Simulation summary

Task: estimate the revPBE+D3(BJ) result for a nanosheet of monoclinic SnGeS2Se2 (Pm, No. 6) (layer count 1) (remark: doubtful).
Answer: ionization energy 5.73 eV

Q: What does hybrid DFT (HSE06) give for the (010) facet of orthorhombic Mg2SnS3 (Immm, No. 71) (d_slab = 5.5 Å)?
A: The ionization energy is 5.23 eV.

Task: estimate the HSE06@PBE result for the (11-20) facet of rhombohedral AlBN2 (R3m, No. 160) (d_slab = 5.7 Å).
Answer: ionization energy 6.20 eV

Task: estimate the HSE03 result for P substituting for Se in a sheet of MoSe2 (7.14% P).
Answer: ionization energy 5.60 eV

Task: estimate the PBEsol+D3(BJ) result for a nanosheet of trigonal Ga2TeSe (P3m1, No. 156) (2-layer) (remark: doubtful).
Answer: ionization energy 4.82 eV

Q: What does PBE+D3+SOC give for a nanosheet of hexagonal GaTe (layer count 1)?
A: The ionization energy is 5.15 eV.
When GaTe (C2/m) is measured, the ionisation energy is 4.95 eV.

Task: estimate the AM05 result for the (0001) facet of hexagonal GeO2 (d_slab = 7.6 Å).
Answer: ionization energy 8.10 eV

Task: estimate the DFT (PBEsol) result for the (100) facet of orthorhombic Sn2SSe (Pmn21, No. 31) (d_slab = 8.2 Å).
Answer: ionization energy 5.10 eV

Task: estimate the DFT (PBEsol) result for the (010) facet of monoclinic Sc2GeHfO7 (Cm, No. 8) (d_slab = 8.8 Å).
Answer: ionization energy 6.86 eV

Q: What does DFT (PBEsol) give for the (11-20) facet of trigonal In2AsSb (P3m1, No. 156) (d_slab = 4.4 Å)?
A: The ionization energy is 5.15 eV.

Q: What does DFT (LDA) give for a nanosheet of monoclinic Sn2S3Se (P21/m, No. 11) (layer count 1)?
A: The ionization energy is 6.32 eV.

Task: estimate the DFT (PBEsol) result for a sheet of In2TeS (remark: doubtful).
Answer: ionization energy 5.49 eV

Task: estimate the DFT (PBEsol) result for the (11-20) facet of rhombohedral Cd4S3Te (R-3m, No. 166) (d_slab = 7.8 Å).
Answer: ionization energy 5.02 eV

Task: estimate the DFT (r2SCAN) result for the (100) facet of orthorhombic Ge2Si (Imma, No. 74) (H-capped slab of thickness 5.9 Å).
Answer: ionization energy 4.78 eV

Task: estimate the DFT (PBE) result for the (11-20) surface of GaAlN2 (P3m1) (4.8 Å film).
Answer: ionization energy 5.43 eV

Task: estimate the HSE06@PBE result for a nanosheet of 2H-WTe2 (P63/mmc, No. 194) (4-layer).
Answer: ionization energy 4.73 eV